DFT (r2SCAN) run on Na2B2Se7 in C2/c, (010) surface finished: surface energy γ = 0.14 J m⁻²
r²SCAN+D4 run on rhombohedral YInSe3 in R3m finished: theoretical band-gap energy = 1.05 eV
the study of doping limits (r²SCAN, against HSE06's band edges) run on CuSn12Si16P3 in P1 finished: n-type doping limit below the CBM = 0.78 eV, p-type doping limit above the VBM = 0.15 eV
DFT (r2SCAN) run on Ti16Fe15Bi in Fm-3m finished: average volume per atom = 14.1 Å³/atom
RPBE run on MnGa4 in Im-3m, (110) surface finished: adsorption energy of atomic nitrogen at the GGA-RPBE level = 0.52 eV
DFT (r2SCAN) run on witherite (BaCO3) finished: E_f = -2.45 eV per atom [expt.: formation enthalpy = -1216.3 kJ/mol, or -2.5212 eV/atom (witherite, 298 K)]
r²SCAN+rVV10 run on orthorhombic Tl2SnTe3 in Pnma finished: average volume per atom = 33.8 Å³/atom
r²SCAN+rVV10 run on rhombohedral Ge4As2Te7 in R-3m finished: density = 6.30 g/cm3, energy above the convex hull of competing phases = 38 meV atom⁻¹, cohesive energy = 3.08 eV per atom [expt.: density = 6.3 g/cm³ (trigonal, X-ray density)]
r²SCAN+rVV10 run on (112)-oriented orthorhombic Sr2Sn surface in Pnma finished: surface energy γ = 0.74 J m⁻²
r²SCAN+rVV10 run on (11-1)-oriented monoclinic AgAlTeS surface in Cc finished: surface energy γ = 0.54 J m⁻²
DFT (r2SCAN) run on orthorhombic BaGa2B2O7 in Cmcm finished: donor level depth E_C − E_D (hydrogenic model) = 133.0 meV, a_B* of a hydrogen-like donor = 7.1 angstrom, static relative permittivity ε_r screening a point charge = 8.1
DFT (r2SCAN) run on (112)-oriented tetragonal SrAg8In4 surface in I4/mmm finished: surface energy γ = 0.57 J m⁻²
DFT (r2SCAN) run on (110)-oriented orthorhombic Ca2Pt4Zn3 surface in Cmce finished: surface energy γ = 1.32 J m⁻²
hybrid DFT (HSE06) run on AgBiS in Pnma finished: theoretical band-gap energy = 0.61 eV
DFT (r2SCAN) run on hexagonal Zr10Si3Sb3 in P-62m, interstitial Cl atom (Cl_i) finished: Cl binding energy (one added atom) = 2.42 eV, volume change on inserting one Cl atom = 8.2 Å³, total magnetic moment of the cell with one extra Cl atom relative to the pristine cell = 0.00 μ_B
DD-r²SCANH with spin-orbit coupling run on triclinic Ba4Au7SbF32 in P1 finished: offset of the lowest direct gap above the band gap computed with DD-r²SCANH = 0.01 eV
DFT (r2SCAN) run on PtSnSe in P213 finished: ε_elec from r2SCAN = 21.71
DD-r²SCANH with spin-orbit coupling run on monoclinic AgBi5Nb4O18 in Cm finished: offset of the lowest direct gap above the band gap computed with DD-r²SCANH = 0.20 eV
DFT (r2SCAN) run on rhombohedral Ba2YBiO6 in R-3 finished: single-particle level of the hole polaron measured from the VBM = 1.54 eV, E_ST(h⁺) = 0.408 eV
PBE0 run on triclinic Ba7Bi(O2)8 in P1 finished: theoretical band-gap energy = 2.63 eV
DFT (r2SCAN) run on monoclinic PbZn16Si7O40 in Cm finished: shear elastic modulus = 28 GPa, Young's modulus E = 77 GPa
DFT (r2SCAN) run on Sc5Rh4Ag in P4/mmm, (001) surface finished: surface energy γ = 1.26 J m⁻²
DFT (r2SCAN) run on zeta-Ti4N3 finished: γ (most stable face and termination, N-rich limit) = 1.72 J m⁻²
hybrid DFT (HSE06) run on Cu16Cd7MnSi8S32 in Cm finished: E_f = -0.67 eV per atom